formula; space group; functional; result
Pr2Rh3Ge; R-3m, #166; r²SCAN; "absorption of a small sphere in water (400 to 700 nm) 14 μm²/μm³; absorption of a small sphere in water (700 to 1350 nm) 4.1 μm²/μm³"
Hf4AuZn3; Pmm2, #25; r²SCAN; "interband ε2 (3 eV) 8.6; interband ε2 (5 eV) 8.2"
LiEuBS3; Pnma, #62; r²SCAN; "nearest neighbours (B–S) 1.83 Å; nearest neighbours (Li–S) 2.43 Å; nearest neighbours (Eu–S) 2.95 Å"
TaNbCrFe; F-43m, #216; r²SCAN; theoretical band gap 0.0 eV
SrFe2Cl8; C2/c, #15; r2SCAN+U+rVV10; "mean Bader charge (Sr) 1.65 e; mean Bader charge (Fe) 1.60 e; mean Bader charge (Cl) -0.61 e"
Y2O2Se; P-3m1; r2SCAN + SOC; "valence spin splitting 0.00 meV; valence spin splitting coefficient α 0.00 eV Å; conduction spin splitting 0.00 meV; conduction spin splitting coefficient α 0.00 eV Å"
Nd3NiAlS7; P6_3, #173; r²SCAN; "field gradient Vzz (Ni) 1.08 ×10²¹ V/m²; field gradient's asymmetry (Ni) 0.00; quadrupole coupling size (Ni) 4.22 MHz; highest NQR line (Ni) 2.11 MHz; field gradient Vzz (Al) -0.183 ×10²¹ V/m²; field gradient's asymmetry (Al) 0.00"
CsCr5Te8; C2/m, #12; r2SCAN+rVV10; "elastic constant (C44) 26.2 GPa; elastic constant (C55) 22.7 GPa; elastic constant (C66) 23.6 GPa; elastic constant (C15) 2.2 GPa; elastic constant (C25) 5.0 GPa; elastic constant (C35) 7.3 GPa"